a single Rh adatom at a B-type step on Rh(111) with 50% Co in the edge row, at every other site was studied in r2SCAN+rVV10 (remark: this method missed its lab check on metal adatoms; the added element's arrangement is assumed), where its E_ads at the step foot (vs. free atom, negative = bound) equals -5.161 eV. Within RPBE, an isolated Ru adatom at the A step of stepped Ir(111) (square microfacet) (remark: the same calculation in r2SCAN+rVV10 missed its lab check on metal adatoms; functionals disagree on its spin) is found to have an E_ads at the step foot (vs. free atom, negative = bound) of -5.650 eV. Within RPBE, a single Cu adatom at an A step (with a square microfacet), with Co in every second site of its edge, of Cu(111) (remark: the same calculation in r2SCAN+rVV10 missed its lab check on metal adatoms; the added element's arrangement is assumed) is found to have an E_ads at the step foot (vs. free atom, negative = bound) of -2.869 eV.